With DFT-r2SCAN, we obtain for the Σ3 (110) twist grain boundary in bcc Ta (remark: not checked against measurements) an ideal work of separation referenced to relaxed pristine surfaces of 4.86 J m-2 and a W_sep (perfect crystal, cleaved on the boundary planes) of 5.13 J m-2.

With DFT-r2SCAN, we obtain for the Σ3 (111)[1-10] symmetric tilt grain boundary in rock-salt ZrN (remark: not checked against measurements) an ideal work of separation referenced to relaxed pristine surfaces of 5.57 J m-2 and a W_sep (perfect crystal, cleaved on the boundary planes) of 5.63 J m-2.

With DFT-r2SCAN, we obtain for the Al (FCC) Sigma 11 (995)/(-3 -3 13)[1-10] asymmetric tilt GB (remark: not checked against measurements; a lower structure may exist) an ideal work of separation referenced to relaxed pristine surfaces of 1.65 J m-2.

With DFT-r2SCAN, we obtain for the (22-43) twin grain boundary in WC-structured WC (remark: not checked against measurements) an ideal work of separation referenced to relaxed pristine surfaces of 4.44 J m-2 and a W_sep (perfect crystal, cleaved on the boundary planes) of 8.71 J m-2.

Calculations on the Σ37 (610)[001] symmetric tilt grain boundary in diamond-cubic Si with DFT-r2SCAN (remark: not checked against measurements) yield an ideal work of separation referenced to relaxed pristine surfaces of 2.41 J m-2 and a W_sep (perfect crystal, cleaved on the boundary planes) of 3.16 J m-2.

With DFT-r2SCAN, we obtain for the Σ17 (223) boundary between NaCl-type HfN grains tilted symmetrically about [1-10] (remark: not checked against measurements; a lower structure may exist; may depend on the cell's size) an ideal work of separation referenced to relaxed pristine surfaces of 3.39 J m-2.

Calculations on the Σ9 (771)/(-5-57)[1-10] asymmetric tilt grain boundary in fcc Au with DFT-r2SCAN (remark: not checked against measurements; a lower structure may exist; may depend on the cell's size) yield an ideal work of separation referenced to relaxed pristine surfaces of 1.66 J m-2.

Calculations on the Σ83 (735)[11-2] symmetric tilt grain boundary in bcc W with DFT-r2SCAN (remark: not checked against measurements) yield an ideal work of separation referenced to relaxed pristine surfaces of 5.02 J m-2 and a W_sep (perfect crystal, cleaved on the boundary planes) of 7.75 J m-2.

With DFT-r2SCAN, we obtain for the (31-42) twin interface in TaN (WC type) (remark: not checked against measurements; a lower structure may exist) an ideal work of separation referenced to relaxed pristine surfaces of 3.52 J m-2.

Calculations on the (410)[001] symmetric tilt CSL boundary (Σ = 17) in diamond-lattice C with DFT-r2SCAN (remark: not checked against measurements) yield an ideal work of separation referenced to relaxed pristine surfaces of 7.34 J m-2 and a W_sep (perfect crystal, cleaved on the boundary planes) of 11.41 J m-2.

With DFT-r2SCAN, we obtain for the (31-42) twin interface in Re (hcp) (remark: not checked against measurements; may depend on the cell's size) an ideal work of separation referenced to relaxed pristine surfaces of 5.49 J m-2.

With DFT-r2SCAN, we obtain for hcp-Zr symmetric tilt GB, GB plane (10-13), tilt axis [1-210] (remark: not checked against measurements; r2SCAN puts another bulk phase lower) an ideal work of separation referenced to relaxed pristine surfaces of 3.41 J m-2.

With DFT-r2SCAN, we obtain for the Σ7 (21-30)[0001] symmetric tilt grain boundary in hcp Os (remark: not checked against measurements) an ideal work of separation referenced to relaxed pristine surfaces of 6.17 J m-2 and a W_sep (perfect crystal, cleaved on the boundary planes) of 8.51 J m-2.

With DFT-r2SCAN, we obtain for the (-121) twin boundary in monoclinic HfO2 (remark: not checked against measurements) an ideal work of separation referenced to relaxed pristine surfaces of 2.32 J m-2 and a W_sep (perfect crystal, cleaved on the boundary planes) of 3.91 J m-2.

Calculations on the Σ7 (111) twist grain boundary in fcc Ag with DFT-r2SCAN (remark: not checked against measurements) yield an ideal work of separation referenced to relaxed pristine surfaces of 1.63 J m-2 and a W_sep (perfect crystal, cleaved on the boundary planes) of 1.84 J m-2.